Calculated properties

[r2SCAN+rVV10 shifted to the HSE06 gap] C14H14N2O2S2 (space group P-1): refractive index n for 589 nm light polarised at 33° to the c axis = 1.70, refractive index at 589 nm for light polarized at 44° to a = 1.88, index of refraction at 43° to the b-axis for a wavelength of 589 nm = 1.92